RhNiCa2 (R3m) / r2SCAN+rVV10 / Ca 3d PDOS at E_F (states/eV/Ca atom): 0.28 / Ni 3d PDOS at E_F (states/eV/Ni atom): 1.46 / Rh 4d PDOS at E_F (states/eV/Rh atom): 1.13
Sc2NSe (R-3m) / r²SCAN / Sc 3d PDOS at E_F (states/eV/Sc atom): 0.74 / N 2p PDOS at E_F (states/eV/N atom): 0.059 / Se 4p PDOS at E_F (states/eV/Se atom): 0.083
Pd7SbAs2 (I4/mmm) / r²SCAN / Pd 4d PDOS at E_F (states/eV/Pd atom): 0.39 / Sb 5s PDOS at E_F (states/eV/Sb atom): 0.14 / Sb 5p PDOS at E_F (states/eV/Sb atom): 0.51 / As 4s PDOS at E_F (states/eV/As atom): 0.061 / As 4p PDOS at E_F (states/eV/As atom): 0.53
Co9V2Nb (P4/mmm) / r²SCAN / Nb 4d PDOS at E_F (states/eV/Nb atom): 0.099 / V 3d PDOS at E_F (states/eV/V atom): 0.22 / Co 3d PDOS at E_F (states/eV/Co atom): 0.65
Cu5PtPd6 (P2/m) / r²SCAN / Pd 4d PDOS at E_F (states/eV/Pd atom): 0.75 / Pt 5d PDOS at E_F (states/eV/Pt atom): 1.25 / Cu 3d PDOS at E_F (states/eV/Cu atom): 0.21
Li8HgAl2 (R-3m) / r²SCAN / Hg 5d PDOS at E_F (states/eV/Hg atom): 0.008 / Al 3p PDOS at E_F (states/eV/Al atom): 0.81
TlHg6Na (P4/mmm) / r²SCAN / Hg 5d PDOS at E_F (states/eV/Hg atom): 0.007 / Tl 6s PDOS at E_F (states/eV/Tl atom): 0.008 / Tl 6p PDOS at E_F (states/eV/Tl atom): 0.71
Sc5Al4 (P63/mcm) / r²SCAN / Sc 3d PDOS at E_F (states/eV/Sc atom): 1.13 / Al 3p PDOS at E_F (states/eV/Al atom): 0.30
BiZr4Sb (I4mm) / r²SCAN / Zr 4d PDOS at E_F (states/eV/Zr atom): 0.84 / Bi 6s PDOS at E_F (states/eV/Bi atom): 0.007 / Bi 6p PDOS at E_F (states/eV/Bi atom): 0.095 / Sb 5s PDOS at E_F (states/eV/Sb atom): 0.008 / Sb 5p PDOS at E_F (states/eV/Sb atom): 0.096
InZnPdTi (F-43m) / r²SCAN / Ti 3d PDOS at E_F (states/eV/Ti atom): 1.25 / Pd 4d PDOS at E_F (states/eV/Pd atom): 0.22 / Zn 3d PDOS at E_F (states/eV/Zn atom): 0.008 / In 5s PDOS at E_F (states/eV/In atom): 0.021 / In 5p PDOS at E_F (states/eV/In atom): 0.19
SrCuZrS3 (Cmcm) / r²SCAN / Sr 4d PDOS at E_F (states/eV/Sr atom): 0.11 / Cu 3d PDOS at E_F (states/eV/Cu atom): 0.057 / Zr 4d PDOS at E_F (states/eV/Zr atom): 1.48 / S 3p PDOS at E_F (states/eV/S atom): 0.086
MnCrTi (Imma) / r²SCAN / Ti 3d PDOS at E_F (states/eV/Ti atom): 0.42 / Cr 3d PDOS at E_F (states/eV/Cr atom): 0.61 / Mn 3d PDOS at E_F (states/eV/Mn atom): 0.48